At the GGA-PBEsol level, a cluster of 3 Al atoms on Si(111) with each top Si atom bonded to one CH$_{3}$ (most favorable adsorption geometry found, cluster unreacted with the surface) (remark: the same calculation in r2SCAN+rVV10 missed its lab check) shows an energy released per atom when isolated adatoms aggregate into the cluster (positive if exothermic) of 1.28 eV, an E$_{detach}$ (one atom to an isolated adatom) of 2.26 eV, a ΔE per atom relative to bulk metal of 2.27 eV and an E$_{bind}$ per atom, free-atom reference (positive = stable) of 1.54 eV. According to GGA-PBEsol, a 3-atom Rh cluster on Ru(0001), with a quarter layer of O in hcp hollows (2×2) (lowest form found, unreacted with the surface) (remark: the same calculation in r2SCAN+rVV10 missed its lab check; rests on an intact structure that is metastable against reacting with the surface) has an energy released per atom when isolated adatoms aggregate into the cluster (positive if exothermic) of 0.53 eV, an E$_{detach}$ (one atom to an isolated adatom) of 0.92 eV, a ΔE per atom relative to bulk metal of 1.27 eV and an E$_{bind}$ per atom, free-atom reference (positive = stable) of 5.40 eV.